PBEsol+DMFT predicts that Rb2NaCoH6 (#164) has a calculated band gap of 2.27 eV.
HSE06 hybrid DFT predicts that NiIrPt4Al8 (#10) has a volume of 14.9 Å³/atom.